DFT results

crystal; symmetry; system; method; remark; net spin magnetisation per cell [Bohr magnetons]; largest atomic spin magnetic moment [Bohr magnetons]
ZnIn2S4; -; neutral Zn vacancy in a sheet, 28-atom cell; rVV10; doubtful: the moment doesn't fit the electron count, so bands are partly filled on this k-mesh; 1.882; 0.370
Al4TaNb3O16; Immm; Ge substituting for Al (site 1 of 2), 1 in 4; r²SCAN; -; 1; 0.395